First-principles data

According to ωB97X-D3(BJ), the post-reactive complex for Co(CH₂CHCH₂)(CO)₃ + SiH₄ → Co(SiH₃)(CO)₃ + CH₃CHCH₂ (silylation, gas phase) (singlet) has a d(Co–C) for the bond broken by the reaction of 2.09 Å, a Mayer bond order of the Co–C bond broken in the reaction of 1.15, a d(H–Si) for the bond broken by the reaction of 4.46 Å, a Mayer bond order of the H–Si bond broken in the reaction of 0.00, a Co-Si internuclear distance for the bond formed in going from reactants to products of 2.29 Å and a cobalt-silicon bond order from Mayer analysis for the bond that the reaction forms of 0.81.